At the r2SCAN meta-GGA level, CeLi4Si2 (R-3m, #166) (temperature: 300) shows a S (undoped, 300 K, both scattering models in agreement) of 357 μV K⁻¹.